Calculated properties

## tetragonal Cd4TeSe2S (I-42m)
r²SCAN+rVV10 results
electron mass (in the ab plane): 0.11 m_e
electron mass (along c): 0.11 m_e

## trigonal CaCu2S2 (P-3m1)
r2SCAN results
electron mass (in the ab plane): 0.25 m_e
electron mass (along c): 0.21 m_e

## trigonal CdFe2I6Cl2 (P-3)
r²SCAN+U+rVV10 results
electron mass (in the ab plane): 3.9 m_e
electron mass (along c): 11 m_e

## Ga2SnSe4 (Cccm)
r²SCAN+rVV10 results
electron mass (along c): 0.23 m_e
electron mass (along a): 0.34 m_e
electron mass (along b): 0.70 m_e

## magnetoplumbite-type lanthanum hexaferrite
r²SCAN+U results
electron mass (in the ab plane): 1.7 m_e
electron mass (along c): 5.2 m_e

## monoclinic K(H2SeO3)(HSeO3) (P2_1/c)
r²SCAN+rVV10 results
electron mass (at 12° from the normal to the bc plane): 1.7 m_e
electron mass (at 12° from c): 3.3 m_e
electron mass (along b): 6.2 m_e

## monoclinic Na2NbO2(AsO4) (C2/c)
r2SCAN results
electron mass (along c): 0.93 m_e
electron mass (along b): 12 m_e

## BaCl4 (P-1)
r²SCAN+rVV10 results
electron mass (at 11° from [1−1−1]): 1.2 m_e
electron mass (at 4° from [01−1]): 18 m_e
electron mass (at 20° from [111]): 46 m_e

## trigonal NaCdVCl6 (P-31c)
r²SCAN+U+rVV10 results
electron mass (in the ab plane): 9.3 m_e
electron mass (along c): 14 m_e

## monoclinic Hg2Mn3O8 (C2/m)
r²SCAN+U results
electron mass (at 4° from c): 1.3 m_e
electron mass (along b): 1.5 m_e
electron mass (at 4° from the normal to the bc plane): 1.9 m_e

## hexagonal Po2Se (P6_3mc)
r²SCAN+rVV10 results
electron mass (in the ab plane): 0.098 m_e
electron mass (along c): 0.16 m_e

## rhombohedral Mg2CoWO6 (R3)
r²SCAN+U results
electron mass (in the ab plane): 2.0 m_e
electron mass (along c): 6.3 m_e

## monoclinic Cs2Au2PaTe4 (C2/m)
r²SCAN+rVV10 results
electron mass (along b): 3.6 m_e
electron mass (at 5° from c): 12 m_e

## triclinic CoOs2F12 (P-1)
r²SCAN+U+rVV10 results
electron mass (at 11° from a): 12 m_e
electron mass (at 17° from b): 22 m_e

## monoclinic CsRb2Tl3Cl6 (C2/m)
r²SCAN+rVV10 results
electron mass (at 15° from [101]): 0.46 m_e
electron mass (along b): 0.47 m_e
electron mass (at 26° from [10−1]): 0.64 m_e

## monoclinic C15H18Cl2S2 (C2/c)
r²SCAN+rVV10 results
electron mass (at 7° from c): 3.3 m_e
electron mass (at 7° from the normal to the bc plane): 8.0 m_e
electron mass (along b): 14 m_e

## Fr2SeBr4Cl2 (I4/mmm)
r²SCAN+rVV10 results
electron mass (in the ab plane): 0.42 m_e
electron mass (along c): 0.93 m_e

## orthorhombic Ce2ThS5 (Pnma)
r2SCAN results
electron mass (along b): 1.2 m_e
electron mass (along a): 1.9 m_e
electron mass (along c): 2.0 m_e

## orthorhombic silver copper selenide (AgCuSe) (Pnma)
r2SCAN results
electron mass (along b): 0.39 m_e
electron mass (along c): 0.58 m_e
electron mass (along a): 0.82 m_e

## orthorhombic LiBaPuTe3 (Cmcm)
r²SCAN+rVV10 results
electron mass (along c): 16 m_e
electron mass (along a): 20 m_e
electron mass (along b): 37 m_e

## orthorhombic Na2TbMoO4(PO4) (Ibca)
r2SCAN results
electron mass (along a): 2.6 m_e
electron mass (along c): 4.0 m_e

## triclinic Y4Zr3O12 (P-1)
r2SCAN results
electron mass (at 36° from the normal to the ac plane): 1.2 m_e
electron mass (at 41° from c): 1.4 m_e
electron mass (at 16° from a): 6.1 m_e

## Sr2ZrGeS5 (Cmc21)
r2SCAN results
electron mass (along a): 0.29 m_e
electron mass (along c): 2.0 m_e
electron mass (along b): 16 m_e

## trigonal Cs2RbK(TeO3)2 (P-3m1)
r2SCAN results
electron mass (in the ab plane): 1.1 m_e
electron mass (along c): 4.3 m_e

## ludwigite-type Ni2AlO2(BO3)
r²SCAN+U results
electron mass (along c): 3.2 m_e

## monoclinic Rb3Ac2PuTe6 (C2/m)
r²SCAN+rVV10 results
electron mass (along b): 10 m_e
electron mass (at 7° from the normal to the bc plane): 31 m_e

## monoclinic CrV2S6 (P2/c)
r²SCAN+rVV10 results
electron mass (at 23° from the normal to the bc plane): 0.97 m_e
electron mass (along b): 1.9 m_e
electron mass (at 2° from [10−1]): 3.4 m_e

## LaAg(SeO4)2 (P-1)
r2SCAN results
electron mass (at 27° from the normal to the bc plane): 0.49 m_e
electron mass (at 30° from b): 0.52 m_e
electron mass (at 18° from the normal to the ab plane): 0.55 m_e

## KCeSe4 (P4/nbm)
r²SCAN+rVV10 results
electron mass (in the ab plane): 0.74 m_e
electron mass (along c): 16 m_e

## triclinic C12H26Br2CaN6O8 (P-1)
r²SCAN+rVV10 results
electron mass (at 11° from [101]): 1.9 m_e
electron mass (at 30° from a): 3.2 m_e
electron mass (at 13° from the normal to the ac plane): 14 m_e

## SrNdCuSe3 (Cmcm)
r²SCAN+rVV10 results
electron mass (along a): 0.35 m_e
electron mass (along c): 1.0 m_e
electron mass (along b): 1.1 m_e

## tetragonal europium hydride chloride (EuHCl) (P4/nmm)
r2SCAN results
electron mass (in the ab plane): 0.52 m_e
electron mass (along c): 1.2 m_e